Simulation summary

r2SCAN meta-GGA run on Y4SnTe4 (space group No. 12), +0.75% (100) biaxial strain finished: lattice constant a = 14.59 Å, lattice constant b = 4.413 Å, lattice constant c = 10.84 Å, density = 5.424 g/cm³, mean distance to the nearest neighbour = 3.085 Å, shortest distance from Y to its first shell of neighbours = 3.066 Å
HSE06+D3 run on Bi2Al2Te3S3 (space group No. 6) finished: calculated smallest direct gap = 1.041 eV
vdW-DF-cx run on Mg4Pt3Hg (space group No. 123) finished: density of states within about 0.2 eV of the Fermi level = 0.298 states/eV per atom
DFT (PBEsol) run on Sc5AsBi4 (space group No. 71), using the Sc5SbBi4 cell parameters finished: density of states within about 0.2 eV of the Fermi level = 0.230 states/eV per atom